r2SCAN+rVV10 run on ordered MoS0.5Te1.5 (Pmn21) finished: volume = 23.9 Å³ per atom
PBEsol run on Y4HfN5 (I4/m) finished: volume = 13.6 Å³ per atom